[LDA] ordered Sn0.25Si0.75 (Pmm2): mean atomic volume = 22.4 Å3/atom
[GGA-PBEsol] Y2ZnAl (Amm2): mean atomic volume = 23.2 Å3/atom